Sn$_{2}$Rh$_{2}$Ce (P4/nmm), (100) facet, 4.4 Å thick layer
functional: mBEEF
remark: doubtful
work function φ: 4.02 eV

Sn3CuO4, P substituting for O (next to 4 Sn) in a sheet, 1 in 16
functional: HISS
remark: doubtful
work function φ: 5.28 eV

AgPdSc (Cmcm), (010) facet, 13.7 Å thick layer
functional: GGA-PBEsol
work function φ: 4.20 eV

WTi$_{2}$Si$_{2}$, (101)-cut slab, thickness t ≈ 11 Å (ordered-cell indices), Nb substitution at the outermost Ti sites
functional: r²SCAN
work function φ: 3.95 eV

ScAsTe (P4/nmm), (100) surface, 7.8 Å film
functional: HSE
work function φ: 4.98 eV

BiSnPt$_{2}$ (P$\bar{6}$m2), (11$\bar{2}$0) facet, 4.2 Å thick layer
functional: r²SCAN
work function φ: 4.16 eV

Rh$_{2}$KP$_{2}$ (I4/mmm), (101) facet, 11.1 Å thick layer
functional: r²SCAN
work function φ: 4.41 eV

Ga$_{3}$VNb$_{4}$ (I4/mcm), (100) facet, 10.1 Å thick layer
functional: GGA-PBEsol
work function φ: 4.19 eV

IrNb, (001)-cut slab, approx. thickness 10 Å, Hf instead of the outermost Nb
functional: vdW-DF
work function φ: 3.63 eV

AgAl3 (P4/nmm), (001) surface, 15.8 Å film
functional: r²SCAN+SOC
work function φ: 4.75 eV

TaWMo3 (Cm), (010) surface, 6.7 Å film
functional: r²SCAN
work function φ: 4.74 eV

Rh4Co (C2/m), (001) surface, 5.6 Å film
functional: GGA-PBEsol
work function φ: 5.02 eV

Au6Cu5 (Immm), (001) surface, 11.8 Å film
functional: HSEsol
work function φ: 4.91 eV

Ti$_{4}$C$_{2}$SSe (P$\bar{6}$m2), (11$\bar{2}$0) facet, 8.0 Å thick layer
functional: r²SCAN+D3(BJ)-ATM
work function φ: 3.90 eV

Ni$_{2}$RhRu (I$\bar{4}$m2), (100) facet, 3.6 Å thick layer
functional: HSE
work function φ: 4.98 eV

RuMo$_{4}$Nb$_{5}$ (P4/mmm), (101) facet, 12.5 Å thick layer
functional: GAM
work function φ: 3.48 eV

InTi$_{2}$ (Cmcm), (010) facet, 14.4 Å thick layer
functional: GGA-PBEsol
work function φ: 4.18 eV

Ag5Sn, (010) film, about 9 Å thick ({110} on the underlying cubic axes), with Cu for the outermost Ag
functional: r²SCAN
remark: doubtful
work function φ: 4.29 eV

Cu$_{6}$Au$_{5}$Ni (Cmmm), (010) facet, 5.8 Å thick layer
functional: r²SCAN+rVV10
work function φ: 4.90 eV

TiPtAu (I4mm), (110) surface, 7.1 Å film
functional: GGA-PBEsol
work function φ: 4.80 eV

Hf$_{2}$S (dihafnium sulfide) (P6$_{3}$/mmc), (11$\bar{2}$0) facet, 10.0 Å thick layer
functional: GGA-PBEsol
work function φ: 3.47 eV

SnSc$_{3}$ (Pm$\bar{3}$m), (111) facet, 7.7 Å thick layer
functional: GGA-PBEsol
work function φ: 3.74 eV

PdAl3 (Pnma), (100) surface, 10.1 Å film
functional: r²SCAN+D3(BJ)
remark: doubtful: the cells may differ in a second way, such as a distortion that only some of them made, so their differences needn't come from the stated change
work function φ: 4.46 eV

CuAu I, (101) facet, 15.5 Å thick layer
functional: GGA-PBEsol
work function φ: 5.11 eV

RhIrW (P2$_{1}$/m), (010) facet, 8.7 Å thick layer
functional: HISS
work function φ: 5.19 eV

BiAu$_{2}$Y$_{2}$ (P4/mbm), (100) facet, 7.9 Å thick layer
functional: rev-vdW-DF2
work function φ: 4.00 eV

Bi$_{2}$Sr$_{4}$O (I4mm), (100) facet, 12.4 Å thick layer
functional: GGA-PBEsol
work function φ: 2.96 eV

Co$_{2}$Ge (dicobalt germanide) (P4/nmm), (001) facet, 5.8 Å thick layer
functional: r²SCAN+rVV10
work function φ: 4.68 eV

MnSb$_{2}$ (manganese diantimonide) (Pa$\bar{3}$), (111) facet, 3.7 Å thick layer
functional: r²SCAN
work function φ: 4.46 eV

EuCoO3 (Pnma), (001) surface, 10.5 Å film
functional: r²SCAN
work function φ: 5.30 eV

RhAg8 (I4/mmm), (110) surface, 12.0 Å film
functional: r²SCAN
work function φ: 4.24 eV

InPt$_{5}$, (010)-cut slab, around 8 Å thick, {110} surface in the parent cubic setting, substitutional Au on the outermost Pt sites
functional: optB86b-vdW
work function φ: 5.26 eV